DFT results

Cu [Fm-3m], I atom adsorption on the (111) surface, unreconstructed, with the B step (close-packed, with a triangular microfacet), on the vicinal (332) surface with terraces 11.7 Å wide, one I per 7.6 Å of step, with I at the step, in an fcc hollow, bonded to 2 Cu of the step's edge and 1 Cu of the terrace by r2SCAN+rVV10 on rescaled PBEsol geometries (remark: not checked against measurements) => energy relative to the most stable terrace site -0.21 eV
NiAl intermetallic [Pm-3m], N atom adsorption on the (110) surface, unreconstructed, with the step along [1-11], on the vicinal (5 4 -1) surface with terraces 10.5 Å wide, one N per 9.9 Å of step, with N in the terrace's middle, bonded to 2 Al of the terrace and 2 Ni of the terrace by r2SCAN+rVV10 on rescaled PBEsol geometries (remark: not checked against measurements) => energy relative to the most stable terrace site 0.07 eV